Computed values

r2SCAN-D4//ωB97X-D3(BJ) run on dissociative electron attachment to gas-phase SnH2(OH)2 producing SnH2(OH)⁻ and OH (remark: not checked against measurements) finished: E_th (thermochemical, 0 K) = 1.80 eV
B2GP-PLYP-D3(BJ)//ωB97X-D3(BJ) run on gas-phase DEA process e⁻ + Zn(NiPr2) → Zn + NiPr2⁻ (remark: not checked against measurements) finished: E_th (thermochemical, 0 K) = -0.18 eV
B2GP-PLYP-D3(BJ)//ωB97X-D3(BJ) run on the gas-phase dissociative electron attachment e⁻ + GaMe2(NiPr2) → GaMe2⁻ + NiPr2 (remark: not checked against measurements) finished: E_th (thermochemical, 0 K) = 2.50 eV
PBE0-D3(BJ)//ωB97X-D3(BJ) run on the gas-phase dissociative electron attachment e⁻ + SiF3(NCO) → SiF3⁻ + NCO (remark: not checked against measurements) finished: E_th (thermochemical, 0 K) = 3.07 eV
ωB97M-V//ωB97X-D3(BJ) run on dissociative electron ionisation of isolated CoCl2(NH3) (products: CoCl2, NH3⁺, 2 e⁻) (remark: not checked against measurements) finished: E_th (thermochemical, 0 K) = 11.19 eV
B2GP-PLYP-D3(BJ)//ωB97X-D3(BJ) run on gas-phase ion-pair formation e⁻ + TiMeF2 → TiMeF⁺ + F⁻ + e⁻ (remark: not checked against measurements) finished: E_th (thermochemical, 0 K) = 10.33 eV
ωB97M-V//ωB97X-D3(BJ) run on gas-phase electron-impact dissociative ionization RuH2Cl + e⁻ → RuH2⁺ (rearranged) + Cl + 2e⁻ (remark: not checked against measurements; a species has a lower, rearranged form) finished: E_th (thermochemical, 0 K) = 10.72 eV
PBE0-D3(BJ)//ωB97X-D3(BJ) run on gas-phase dissociative electron attachment e⁻ + TiMeF2 → TiF2 + CH3⁻ (remark: not checked against measurements) finished: E_th (thermochemical, 0 K) = 2.79 eV
PBE0-D3(BJ)//ωB97X-D3(BJ) run on gas-phase ion-pair formation e⁻ + RuMeF3 → RuF3⁻ + CH3⁺ + e⁻ (remark: not checked against measurements; a ground state's spin is unsure) finished: E_th (thermochemical, 0 K) = 9.25 eV
CCSD(T)//ωB97X-D3(BJ) run on gas-phase ion-pair formation e⁻ + GaMe2(SiH3) → GaMe2⁺ + SiH3⁻ + e⁻ (remark: not checked against measurements) finished: E_th (thermochemical, 0 K) = 7.56 eV
B2GP-PLYP-D3(BJ)//ωB97X-D3(BJ) run on dissociative electron ionisation of isolated PtCl(CO) (products: PtCl, CO⁺, 2 e⁻) (remark: not checked against measurements) finished: E_th (thermochemical, 0 K) = 16.79 eV
r2SCAN-D4//ωB97X-D3(BJ) run on WF⁻ formation by electron attachment to gas-phase WOF with loss of a neutral oxygen atom (remark: not checked against measurements) finished: E_th (thermochemical, 0 K) = 6.86 eV